Computed values

According to LAK on r2SCAN geometries, a Ga atom (neighbours O at 1.84, 1.84 and 1.86 Å; H at 1.63 Å; nearest metal In at 3.04 Å; 1.63 Å from the defect) at an O vacancy holding two H (charge 0; as two H on metals; the missing O was bonded to 2 In, 1 Ga and 1 Zn; nearest metals Ga at 1.7 Å, Zn at 2.1 Å, In at 2.5 Å, In at 2.8 Å and Ga at 2.9 Å) in InGaZnO4 (amorphous, low density, 5.53 g/cm³) (remark: such values missed their lab check; a learned potential made the glass) has a ⁷¹Ga quadrupolar coupling constant C_Q of -12.6 MHz and a quadrupole asymmetry parameter η of 0.30.